According to rev-vdW-DF2, H absorbed interstitially just under the (111) surface of Rh (1.8 H atoms/nm², most stable site 2.15 to 4.3 Å deep) has a max. host atom displacement of 0.05 Å and a host strain energy E_strain of 0.09 eV. At the r2SCAN + T-matrix and Boltzmann transport level, an O substitutional on C (O_C) in 3C-silicon carbide (charge +1, 1 unpaired electron, no free-carrier scattering) (remark: this method missed its lab check on dopants that give free carriers; the defect's scattering is probably a little low; leaves out scattering by the defect's spin or reorientation) shows a phonon thermal conductivity at 300 K and a defect density of 1 × 10¹⁷ cm⁻³ of 502 W m-1 K-1, a κ_lat(300 K) at a defect concentration of 1×10¹⁸ cm⁻³ of 485 W m-1 K-1, a lattice thermal conductivity at 300 K for a defect concentration of 1 × 10¹⁹ cm⁻³ of 421 W m-1 K-1, a lattice thermal conductivity κL (300 K, 1e20 defects/cm³) of 270 W m-1 K-1 and a κph (T = 300 K, n_def = 1 × 10²¹ cm⁻³) of 109 W m-1 K-1. At the transition-state theory on r2SCAN+rVV10 level, methylsilane adsorbed on bare Si(100), with buckled dimers (p(2×2)) (1.18 nm² cell) shows a kB T² d ln k_des/dT for molecular desorption at 250 °C of 0.52 eV, a log10 of the prefactor of molecular desorption in s⁻¹ at 250 °C of 15.6, a lg(k_des/s⁻¹), molecular desorption, T = 150 °C of 9.5, a lg(k_des/s⁻¹), molecular desorption, T = 250 °C of 10.7, a lg(k_des/s⁻¹), molecular desorption, T = 350 °C of 11.4 and a lg(k_des/s⁻¹), molecular desorption, T = 450 °C of 12.0. According to r2SCAN+rVV10, the etch step *ZrF4 + *O + HF(g) + H2O(g) → *ZrF4-F + *O-H + H2O(g) (HF splitting its H-F bond over ZrF4 and O, with H2O as the proton's relay) on fluorinated monoclinic ZrO2(-111), with 18.0 F per nm² (at a site with one Zr that starts bonded to O at 1.97, O at 1.99, O at 2.24, F at 2.02, F at 2.07, F at 2.16 and F at 2.36 Å, 1.33 nm² cell) (remark: the surface is metastable, as it has a lower form) has an equilibrium length of the product's new Zr-F bond of 1.96 Å and an equilibrium length of the product's new O-H bond of 1.00 Å. According to rev-vdW-DF2 on r2SCAN+rVV10 geometries, a single Ca atom on free-standing graphene with a one-ring six-atom hole (remark: the same calculation in r2SCAN+rVV10 missed its lab check) has an E_ads at the most favorable site, referenced to the isolated atom, positive for binding of 7.08 eV and an energy at the global minimum site vs. adatom on the pristine sheet of -6.17 eV. According to ωB97M-V//r2SCAN+rVV10, the reaction O-H* + O-AlMeCl* → (O)2AlCl* + CH4 (later ligand exchange; following O-H* + AlMe2Cl → O-AlMeCl* + CH4; the grafted Al is bonded to one O and two OH of the surface) on hydroxyl-covered α-Al2O3(0001) surface bearing 15.3 bridging OH groups nm⁻² (1.37 nm² cell) (remark: r2SCAN+rVV10 missed its lab check on barriers) has an E_act of 0.70 eV and a reverse activation barrier measured from the adsorbed final state of 2.18 eV. According to DFT (r2SCAN), an In atom (bonded to 5 O; 3.46 Å from the defect) at interstitial H (charge +1; as a hydroxyl; nearest metals Zn at 2.4 Å, Zn at 2.5 Å, In at 2.8 Å, Ga at 3.0 Å and In at 3.1 Å) in amorphous InGaZnO_x (In/Ga/Zn molar ratio 2/1/2) (remark: not checked against measurements; a learned potential made the glass; without the cell's charged background, about 0.2 eV higher per unit of positive charge; with the core hole its sign may differ) has an initial-state ΔBE(In 1s) vs. the In mean in the defect-free film of 0.18 eV and an In 1s BE shift (initial state only, same atom, defective minus pristine) of -0.02 eV. According to DFT (LDA), TiO2 in the rutile structure ((111) film at +3% biaxial strain, space group Cc) (remark: not checked against measurements) has an elastic strain energy relative to the stress-free state of 64.0 meV per formula unit and a ½(σ11 + σ22) in the film plane (positive when tensile) of 10.0 GPa. At the r2SCAN+rVV10 level, the reaction H2S(g) → SH* + H* (dissociative adsorption) at the two atoms of one dimer (bare As and bare As) on clean GaAs(001)-(2×4)β2 (the dimer is a top one, 2.55 nm² cell) (remark: this method missed its lab check on barriers; the saddle may be that of another motion) shows an activation energy from an intermediate of 1.62 eV, an apparent activation energy (TS relative to the separated reactants) of 0.54 eV and a backward barrier from an intermediate of 1.03 eV. According to CCSD(T)//ωB97X-D3(BJ), the dissociation of CoCl2Br into CoClBr and Cl in the gas phase (remark: not checked against measurements; some of this molecule's thresholds have a large triples correction) has a ΔE_diss(0 K) of 1.86 eV. According to DD-r2SCAN + one-dimensional multiphonon theory with HSE06 coupling, an Os substitutional on Ga (Os_Ga) in InGaZnO4 (IGZO) in P2/m (with its cations ordered, net spin 2 μB at charge +3 and 1 μB at charge +2) (remark: the carrier changes its orbital on the way; other routes probably dominate; the repulsion is overstated; such values missed their lab check badly, and real capture can be far faster) has a hole capture cross-section σp at 300 K via direct multiphonon emission, defect charge q = +2 before capture of 1.4e-23 cm². At the transition-state theory on r2SCAN+rVV10 level, C_1 on Ag(111) (remark: this method missed its lab check on barriers; only a scale, as the barrier is under 3 kT) shows a k_hop per path along the easiest direction (T = 400 °C) of 5.6e+11 s⁻¹. According to PBEsol on r2SCAN geometries, Cu on Ta's site in amorphous Ta40W35Si25 (mean over sites) (remark: not checked against measurements; a learned potential made the glass; only 1 site gave a value; sites were chosen for an easy hop of the host's atom) has a binding energy to a neighboring Ta vacancy (positive = attractive) of 0.00 eV, a migration energy for exchange with a neighbouring Ta vacancy of 0.42 eV and a vacancy-mechanism activation energy referenced to Ta self-diffusion, ΔEm − Eb with Eb positive for attraction of 0.01 eV. According to HSE06 on r2SCAN geometries, a Zn atom (neighbours O at 1.94, 1.95, 1.98 and 2.04 Å; nearest metal Zn at 2.76 Å; 2.41 Å from the defect) at interstitial H (charge 0; as H on metal; nearest metals Zn at 1.8 Å, Zn at 2.3 Å, Zn at 2.4 Å, Ga at 2.7 Å and Ga at 2.8 Å) in non-crystalline Ga-Zn oxide of metal composition Ga:Zn = 1:2 (remark: a learned potential made the glass; the structure isn't a minimum in HSE06; the isotropic part lacks core polarization; this form is never the stable one in HSE06) has a Fermi contact term a_iso for ⁶⁷Zn of -10.0 MHz, a principal ⁶⁷Zn hyperfine coupling constant of smallest magnitude of -8.3 MHz, an intermediate-magnitude principal component of the zinc-67 hyperfine interaction of -10.7 MHz and a zinc-67 principal hyperfine parameter A of largest magnitude of -11.1 MHz. At the r2SCAN+rVV10 level, In-doped wurtzite GaN with In on 33.3% of cation sites ((0001) film at 0% biaxial strain, one quasi-random Ga32In16N48 cell, uniform polarization reversal through the layered hexagonal structure) shows a volume per cation site at the transition state of 24.77 Å³, a c/a ratio at the saddle point of 1.599 and a theoretical energy band gap (at the transition state) of 1.60 eV. According to CCSD(T)//PBE0-D3(BJ), the gas-phase reaction P(vinyl)3 → PH(vinyl)2 + C2H2 (remark: not checked against measurements) has a ΔrH(298 K) of 159.8 kJ mol⁻¹. According to rev-vdW-DF2, SiH3/PtSi(011), Si-terminated (axes b < a < c) (1.58 nm² cell) has an eΦ at an adsorbate coverage of 7.6 per nm² of 4.70 eV, an average Bader charge per adsorbate at a coverage of 7.6 nm⁻² of 0.19 e, an eΦ at an adsorbate coverage of 8.9 per nm² of 4.74 eV, an average Bader charge per adsorbate at a coverage of 8.9 nm⁻² of 0.21 e, an eΦ at an adsorbate coverage of 10.1 per nm² of 4.56 eV and an average Bader charge per adsorbate at a coverage of 10.1 nm⁻² of 0.20 e. At the DFT (PBEsol) level, the polar o-phase of HfO2 (space group Pca2_1) doped with Mo at 12.5% of cation sites and charge-balanced by vacancies on 6.25% of cation sites (stress-free, one quasi-random Hf26Mo4O64 cell, single domain, axis 1 the long one and 3 along the polarization as counted from fluorite) (remark: not checked against measurements; functionals disagree widely) shows an effective d33,f of a film clamped by its substrate, along c of -6.36 pm/V. According to DFT (PBEsol), (La, Ta) co-doped monoclinic ZrO2 (P21/c) with 6.25% La and 6.25% Ta on the cation sites (stress-free, one quasi-random Zr28La2Ta2O64 cell) (remark: not checked against measurements) has a ΔE relative to the polar Pca2_1 phase of -34.5 meV per formula unit. According to LAK + Boltzmann transport with a constant mean free path, Lu3TlC in Pm-3m (r2SCAN structure) (remark: the same calculation in r2SCAN missed its lab check; its Fermi surface is small, so slight doping could change this greatly) has an apparent carrier density 1/(e·abs(⟨RH⟩)) at 295 K of 0.0414 ×10²² cm⁻³ and a 295 K Hall mobility per nm of MFP of 8.47 cm²/(V s). At the CCSD(T)//ωB97X-D3(BJ) level, gaseous PCl (name: phosphorus monochloride) (remark: not checked against measurements) shows a vertical ionization energy of 9.30 eV, an adiabatic IE of 9.18 eV, an EA (vertical) of 0.97 eV, an adiabatic EA of 1.14 eV and a VDE of the anion of 1.25 eV. According to r2SCAN+rVV10, P21/c monoclinic ZrO2 with cation-site Ta (12.5%) and anion-site N (6.25%) (stress-free, one quasi-random Zr28Ta4O60N4 cell) (remark: not checked against measurements) has an average high-frequency dielectric constant ε∞ of 5.21. At the HSE06 on r2SCAN geometries level, an O atom (bonded to 2 In, 1 Ga and 1 Zn; 3.23 Å from the defect) at an O vacancy (charge +2; the missing O was bonded to 4 In; nearest metals In at 2.4 Å, In at 2.6 Å, In at 2.6 Å, In at 2.7 Å and Ga at 3.8 Å) in amorphous InGaZnO_x (In/Ga/Zn molar ratio 3/2/1) (remark: such values missed their lab check; a learned potential made the glass) shows a ¹⁷O quadrupolar coupling constant C_Q of 2.29 MHz. At the rev-vdW-DF2//r2SCAN+rVV10 level, the reaction N-W(NtBu)2(NMe2)* + NH3 → N-W(NtBu)2(NH2)* + HNMe2 (co-reactant's ligand exchange; following N-H* + W(NtBu)2(NMe2)2 → N-W(NtBu)2(NMe2)* + HNMe2; the grafted W is bonded to one NH of the surface) on β-phase Si3N4(0001) with surface group densities of 6.0 nm⁻² (NH2) and 6.0 nm⁻² (NH) (1.50 nm² cell) (remark: r2SCAN+rVV10 missed its lab check on barriers) shows an Ea (relative to the adsorbed state) of 1.02 eV, an apparent activation energy (TS relative to the separated reactants) of 0.76 eV, a reverse activation barrier measured from the adsorbed final state of 0.77 eV and an overall kinetic barrier for reaction and desorption (largest cumulative climb between any state and a later one) of 1.02 eV. According to PBE0-D3(BJ)//ωB97X-D3(BJ), the abstraction MoO2Cl2(g) + SiCl3(g) → MoO2Cl(g) + SiCl4(g) (remark: the same calculation in ωB97M-V missed its lab check on transition metals' reaction enthalpies) has a reaction enthalpy ΔHr (298 K) of -34.6 kJ mol⁻¹. According to r2SCAN+rVV10, Ba-doped orthorhombic Pbcn HfO2 with 3.12% of cation sites doped and charge-compensating O vacancies on 1.56% of O sites (clamped to the polar phase's (001) plane at +1% biaxial strain, in its own lowest orientation, one quasi-random Hf31BaO63 cell) (remark: not checked against measurements) has a relative energy (polar Pca2_1 film = 0) of 103.7 meV per formula unit. According to transition-state theory on optB88-vdW//r2SCAN+rVV10, the reaction C6H17N2Si* + H2 → SiMe2(NMe2)2 + H* at a full inhibitor layer of bis(dimethylamino)dimethylsilane (bound by SiMe2(NMe2)2 → SiC6H17N2* + ½ H2; 2.0 per nm²) on bare Mo(110) (1.54 nm² cell, gas at 10 Pa) (remark: r2SCAN+rVV10 missed its lab check on layers' densities and losses; a barrierless path may exist; a higher saddle may lie on the way; the loss may only thin the layer) has a log10(r_net / s⁻¹) per site at 150 °C, competing reactions neglected of 0.7, a log10(r_net / s⁻¹) per site at 250 °C, competing reactions neglected of 2.1, a log10(r_net / s⁻¹) per site at 350 °C, competing reactions neglected of 2.1 and a log10(r_net / s⁻¹) per site at 450 °C, competing reactions neglected of 2.2. According to scalar-relativistic ωB97M-V, an isolated pair of neutral Sr and Lu atoms (lowest electronic state found, relative to the separate atoms) (remark: not checked against measurements) has an interaction energy at a separation of 2.4 Å of 2.100 eV, an interaction energy at a separation of 2.6 Å of 1.225 eV, an interaction energy at a separation of 2.8 Å of 0.728 eV and an interaction energy at a separation of 3 Å of 0.491 eV. At the HSE06 on r2SCAN+rVV10 geometries level, the 180° domain wall on (100) in tetragonal PbTiO3 (at -1% biaxial strain across the polar axis) (remark: not checked against measurements) shows a theoretical energy band gap (of a single domain, on the supercell's k-mesh) of 2.95 eV, a theoretical energy band gap (with the walls, on the supercell's k-mesh) of 2.94 eV, a VBM shift relative to a single domain of -0.05 eV and a conduction-band edge shift relative to a single domain of -0.07 eV. According to DFT (r2SCAN), the vacancy-vacancy pair (V_O–V_O) in rock-salt magnesium oxide (in its lowest form at each charge) (remark: not checked against measurements) has a minimum principal component of the elastic dipole tensor for q = 0 (positive = expansive) of 4.2 eV, an intermediate eigenvalue of the elastic dipole tensor in charge state 0 (positive for lattice expansion) of 4.2 eV and a highest principal component of the elastic dipole tensor, P_max (charge state 0, positive for expansion of the host) of 4.5 eV. According to ωB97M-V//PBE0-D3(BJ), the gas-phase reaction SiH3(NsBu2) + NH3 → SiH2(NH2)(NsBu2) + H2 has a ΔrH(298 K) of -54.8 kJ mol⁻¹, a ΔrG (298 K, 1 bar) of -41 kJ mol⁻¹, a ΔrG (500 K, 1 bar) of -34 kJ mol⁻¹ and a ΔrG (700 K, 1 bar) of -28 kJ mol⁻¹. At the optB86b-vdW on r2SCAN geometries level, Ru solute in HfN (hafnium nitride) in Fm-3m (rich limits set by the pure elements or spontaneous vacancies, ignoring other compounds) (remark: the same calculation in r2SCAN missed its lab check) shows a Q (V_N mechanism, equilibrium, Hf-rich, from the most stable site) of 3.10 eV and a Q (V_N mechanism, equilibrium, N-rich, from the most stable site) of 7.96 eV.